Simulation summary

crystal; symmetry; case; theory; remark; theoretical electronic band gap [eV]
Zn₃MgSe₃Te; R3m, no. 160; (112̄0)-oriented surface, 4.1 Å film; DFT-HSE06; -; 3.45
BiPtS; P2₁3, no. 198; (0 0 1)-oriented surface, 12.6 Å film; DFT-HSE06; doubtful; 0.20
CoFe₃Mn; Imm2, no. 44; (1 0 0)-oriented surface, 3.6 Å film; HISS; -; 0.00
SnPt₃Sc₂; P3̄m1, no. 164; (101̄0)-oriented surface, 11.9 Å film; DFT-HSE06; -; 0.00
Ti6Sn2O; Fm-3m; (111) surface, 19.1 Å film; DFT-r2SCAN; -; 0.00
MgCa₂Ba; P4mm, no. 99; (1 1 0)-oriented surface, 8.7 Å film; optPBE-vdW; -; 0.00
Cu₆Pt; R3̄m, no. 166; (101̄1)-oriented surface, 10.4 Å film; r2SCAN+D3(BJ); -; 0.00
Sn₈Au₂NiCo; I4/mmm, no. 139; -; DFT (LDA); -; 0.00
NaFeF3; Pnma; (100) surface, 8.5 Å film; DFT-HSE06; -; 3.23
ZnAgCuBr₄; P222, no. 16; -; DFT-HSE06; -; 2.81
Sn₃AsTe₂; C2/m, no. 12; (0 0 1)-oriented surface, 6.6 Å film; vdW-DF3-opt1; -; 0.00
ZrNiBi; Cmcm; -; HSE06+D3(BJ); -; 0.00
Sn₄MnTe₄Se; I4, no. 79; -; DFT-HSE06; -; 0.51
Li2Mg4Ni2Ag; Cm; -; DFT-HSE06; -; 0.00
Rh₂MgSi; Fm3̄m, no. 225; -; DFT-HSE06; -; 0.00
Al₄Si; I4/m, no. 87; (1 0 0)-oriented surface, 12.5 Å film; DFT-HSE06; -; 0.00